Q: What does DFT-PBEsol give for phosphorus at the nitrogen position in FeRhCo₂N (space group P2/m, no. 10) (1/6 substitution)?
A: The DOS within ~0.4 eV of EF is 1.054 states/eV per atom, the spin polarization near the Fermi level is -28.70 %, the M_tot per cell is 34.67 Bohr magnetons and the largest on-site spin moment is 2.497 Bohr magnetons.

Task: estimate the DFT-r2SCAN result for SrFeO₆I (space group P312, no. 149) (remark: not the ground state).
Answer: largest on-site spin moment 4.056 Bohr magnetons

Q: What does DFT-HSE06 give for a thin (001)-oriented layer of Au₂Ag₃Zn₆ (around 10 Å in thickness, indices relative to the ordered structure's axes, outermost Au exchanged for Pt)?
A: The DOS within ~0.2 eV of EF is 0.274 states/eV per atom.

Q: What does DFT-PBEsol give for chromium at the iron position in filled skutterudite EuFe₄Sb₁₂ (1/8 substitution) (remark: not the ground state)?
A: The largest on-site spin moment is 6.827 Bohr magnetons.

Q: What does SCAN+rVV10 give for the LaPt₃Al₂(110) surface (space group Cmcm, no. 63) (film thickness 19.0 Å) (remark: doubtful: it includes the strain energy of another functional's geometry)?
A: The γ_surf is 1.84 J m⁻².

Task: estimate the DFT-r2SCAN result for sodium at the vanadium position (7-fold site) in V₅S₄ (space group I4/m, no. 87) (1/15 substitution) (remark: doubtful: the average over energy may be far from the value at the Fermi level itself, and can even change the other way).
Answer: DOS within ~0.4 eV of EF 0.577 states/eV per atom

When InSb (F-43m) is measured, the band gap is 0.18 eV (zincblende, 298 K).
Q: What does DFT-HSE06 give for zinc blende indium antimonide (space group F4̄3m, no. 216)?
A: The calculated widest band gap in the vicinity of the Fermi level is 0.398 eV and the calculated energy gap between occupied and unoccupied states is 0.398 eV.

Q: What does DFT-PBEsol give for the Hf₂Ta₃(001) surface (space group C2/m, no. 12) (film thickness 8.7 Å)?
A: The γ_surf is 2.26 J m⁻².

Task: estimate the DFT-r2SCAN result for the BaAsF(001) surface (space group Cmcm, no. 63) (film thickness 10.8 Å).
Answer: mean NN distance 2.516 Å, separation of the film's two opposite outermost atomic planes 8.581 Å and minimum interatomic distance 2.348 Å

Task: estimate the DFT-PBEsol result for the RbKSb₂S₄(100) surface (space group C2, no. 5) (film thickness 19.0 Å).
Answer: E_vac − E_VBM 4.67 eV

Task: estimate the DFT-PBEsol result for Fe₂Sb₃ (space group R3̄c, no. 167).
Answer: vt (polycrystal) 2.288 km s⁻¹ and Debye temperature derived from elastic moduli 287.6 K

Q: What does r2SCAN-L give for CaRu₆P₄ (space group P6̄m2, no. 187) (remark: doubtful: the average over energy may be far from the value at the Fermi level itself, and can even change the other way)?
A: The DOS within ~0.4 eV of EF is 0.586 states/eV per atom.